First-principles data

[HSE06] Al1 Ga3 P4 (P-43m), Ga-site Re, atomically ordered alloy: r_min(Re–P), charge state q = -1 = 2.30 angstrom, Re displacement from the ideal lattice site, charge state -1 = 0.10 angstrom